PBEsol+D3 predicts that the (100) surface of Ca2ZnNAs in P21/m (19.0 Å film) has an electron affinity χ of 1.16 eV.
r²SCAN gives the (010) surface of TlHfS2F in P21/m (3.6 Å film) a surface energy σ of 0.39 J m⁻².
OFR2 gives neutral aluminum on the tungsten site in Al3Ru4W in I4/mmm (32-atom supercell) an average DOS within approximately ±0.4 eV of the Fermi level of 0.488 states/eV per atom.
r²SCAN+rVV10 predicts that Mn substituting for Co in K2AuCoO4 in Pm (1 in 4) has a computed max. energy gap near EF of 1.300 eV and a computed energy gap between occupied and unoccupied states of 1.300 eV.
PBEsol gives a sheet of PtSe2Br2 an electron affinity χ of 4.98 eV.
r²SCAN+SOC predicts that a (1 1 0) slab of PdRu3Zr2Si3 in Amm2 (7.1 Å thick film) has a computed energy band gap of 0.00 eV.
MS-PBEl predicts that a neutral vacancy on the ruthenium sublattice in Ir5Ru in Cmmm (36-atom supercell) has an average DOS within approximately ±0.4 eV of the Fermi level of 0.925 states/eV per atom.
PET-OMAD-S (machine-learned potential) predicts that scandium-site zirconium (14-fold site) in GaCu2PtSc4 in R-3m (1/16 substitution) has a substitution energy of 0.44 eV.
HSE06 predicts that a neutral vacancy on the arsenic sublattice (next to 3 Al and 1 In) in Al5InN4As2 in R3 (48-atom supercell) has a computed max. energy gap near EF of 1.075 eV, a computed energy gap between occupied and unoccupied states of 1.075 eV, a net spin magnetization integrated over the cell of 1 μ_B and a highest spin magnetic moment among all atomic sites of 0.296 μ_B.
LDA predicts that nitrogen-site gallium in CN in Pnnm (1/24 substitution) (remark: doubtful: it includes the strain energy of another functional's geometry) has a substitution energy of 6.46 eV.
HSE06+D3(BJ) predicts that a sheet of Sn3Ti2S6Se4 in C2/m (1-layer-thick film) has a work function φ of 6.15 eV.
mBJ gives neutral calcium on the magnesium site in isokite (MgCaPO4F) (32-atom supercell) a computed max. energy gap near EF of 8.421 eV and a computed energy gap between occupied and unoccupied states of 8.421 eV.